First-principles data

Crystal  Case  Functional  Remark  Result
subsurface interstitial Si under the W(100) surface  1.2 Si atoms/nm², most stable site 2.15 to 4.3 Å deep  rev-vdW-DF2  metastable, as a structure with a displaced host atom lies over 1 eV lower  vibrational frequency of Si in the fixed host (lowest of three modes) 415 cm⁻¹; vibrational frequency of Si in the fixed host (middle of three modes) 425 cm⁻¹; vibrational frequency of Si in the fixed host (highest of three modes) 676 cm⁻¹
HI(ad) → H(ad) + I(ad) on the Si-terminated tetragonal WSi2(112) slab pre-dosed with 6.4 I per nm²  in-plane cell area 1.24 nm²  r2SCAN+rVV10//rev-vdW-DF2  the same calculation in rev-vdW-DF2 missed its lab check on clean surfaces' barriers; the surface itself rearranges  activation barrier from the adsorbed reactant 0.65 eV; reverse activation barrier from the separately adsorbed products 1.68 eV; energy of the transition state relative to the gas-phase reactant 0.34 eV; energy of the transition state less that on the clean surface, both relative to the gas 0.72 eV